According to r2SCAN+rVV10 shifted to the HSE06 gap, orthorhombic C₅H₄O₄ [Cmcm] has a static refractive index n(0) of 1.63, an ε∞ of 2.66, a n(589 nm) of 1.65, a long-wavelength birefringence of 0.286, a birefringence Δn at 589 nm of 0.302 and a V-number of 51. At the DFT (r2SCAN) level, monoclinic PdCuGe [C2/m] shows a dNN(Cu–Cu) of 2.50 angstrom and a closest Pd–Ge contact distance of 2.50 angstrom. According to DFT (r2SCAN), rhombohedral ScHfZr₂ [R3m] has an intraband plasma frequency of 3.75 eV, a Fermi velocity vF (rms) of 3.46 ×10⁵ m/s, a figure of merit ρ0λ of 12.8 ×10⁻¹⁶ Ω m², a min. plasma freq. of 2.54 eV, a maximum plasma frequency of 4.22 eV and a ρλ along the most favorable axis of 10.3 ×10⁻¹⁶ Ω m². According to DFT (r2SCAN), HoScS3 [Pnma] has an elastic constant C44 of 22.1 GPa, an elastic constant C55 of 51.4 GPa and an elastic constant C66 of 48.0 GPa.